First-principles data

crystal  space group  case  theory  remark  result
LuBr2⁻(g) → LuBr⁻(g) + Br(g)  -  -  ωB97M-V//ωB97X-D3(BJ)  not checked against measurements  dissociation energy at 0 K 5.33 eV
gaseous PtH(SiH3)(CH3)2(CO)2  -  -  ωB97X-D3(BJ)  -  dipole moment 2.04 D
amorphous indium zinc oxide with an atomic In:Zn ratio of 1:1  -  O atom (neighbours In at 1.97 Å (which has 5 O), In at 2.08 Å (6 O), In at 2.12 Å (6 O); 3.8 Å from the defect) at an O vacancy (charge +2; the missing O was bonded to 3 In and 1 Zn; nearest metals In at 2.1 Å, Zn at 2.5 Å, In at 2.6 Å, In at 2.6 Å and In at 3.5 Å)  r2SCAN with a full core hole  such values missed their lab check; a learned potential made the glass; includes a lasting rearrangement of the glass  shift of the onset of the O K-edge absorption (relative to the same atom without the defect) -0.31 eV; shift of the centroid of the O K-edge absorption (relative to the same atom without the defect) 0.40 eV
the gas-phase dissociation SiH2Ph⁻ → SiH2⁻ + Ph  -  -  ωB97M-V//ωB97X-D3(BJ)  not checked against measurements  dissociation energy at 0 K 3.71 eV
Si-Co-Si trilayer termination of clean CoSi2(111)  -  1.10 nm² surface cell  rev-vdW-DF2//r2SCAN+rVV10  -  work function 5.30 eV
clean NiAl(110) slab  -  surface Al atom (bonded to 6 Ni and 2 Al, and to 2 F of the adsorbate; 0.2 Å above the adsorbate-free surface's top heavy atom) beside reacted XeF2 (split into Xe (with no bond to the surface) and 2 × F (on Al)), at a coverage of 1.08/nm²  RPBE ΔSCF on r2SCAN+rVV10 geometries  its lab check passed, but had no case like this; its calibration, in a metal, may not carry over; other products may be lower  core-level Al 2p3/2 binding energy (from the Fermi level, calibrated to one measured line) 73.62 eV
HfCp adsorbed on Hf/N-terminated HfN(100)  -  -  rev-vdW-DF2  the program warned about an electronic state  net Bader charge on the adsorbate 0.23 e; work function change on adsorption (one adsorbate per 1.03 nm²) 0.59 eV; highest harmonic wavenumber of the adsorbate 3153 cm-1
bare (100)-oriented copper surface  -  ordered monolayer of the carboxylic acid C13H26O2 (R-COOH → RCOO* + ½ H2, R = dodecyl), 3.94 molecules/nm², 1 per cell  r2SCAN+rVV10 on rev-vdW-DF2 geometries  this kind of calculation missed its lab check; such changes were mostly too negative  change in work function on coating -0.94 eV
bixbyite In2O3  No. 206  indium-site copper, In site with S6 symmetry, charge state +2  HSE  -  on-site force constant of Cu (softest direction) 23.0 eV/Å²; on-site force constant of Cu (intermediate direction) 25.6 eV/Å²; on-site force constant of Cu (stiffest direction) 25.6 eV/Å²
Y5Ir3  No. 193  r2SCAN-relaxed structure  r2SCAN+SOC  the structure isn't fully relaxed  ballistic conductance per area (across the (0001) plane) 0.239 ×10¹⁵ S/m²; ballistic conductance per area (across the (10-10) plane) 0.155 ×10¹⁵ S/m²; ballistic conductance per area (across the (11-20) plane) 0.154 ×10¹⁵ S/m²; ballistic conductance per area (across the (10-11) plane) 0.209 ×10¹⁵ S/m²
half-monolayer (2×1) phase of O in triply coordinated sites on Mo(110)  -  surface Mo atom (bonded to 2 O and 10 Mo, and to Mo of the adsorbate; 1.1 Å below the adsorbate-free surface's top heavy atom) beside reacted Mo(C6H6)2 (split into C6H6Mo (on Mo and O) and C6H6 (with no bond to the surface)), at a coverage of 0.89/nm²  RPBE ΔSCF on r2SCAN+rVV10 geometries  its lab check passed, but had no case like this; other products may be lower  core-level Mo 3d5/2 binding energy (from the Fermi level, calibrated to one measured line) 228.09 eV; core-level Mo 3d5/2 binding-energy shift (relative to the substrate's own line) 0.19 eV
Sc in place of Al paired with a vacancy of N at the 180° domain wall on (10-10) in wurtzite AlN  -  the zigzag inversion boundary IDB*, charge +1, defect at (0.333, 0.667, 0) and (0.333, 0.667, -0.5) of the non-polar parent's cell, one defect per 93 Å² of wall, wall moving held flat  r2SCAN+rVV10  not checked against measurements  barrier for the same area of wall without the defect 3.109 eV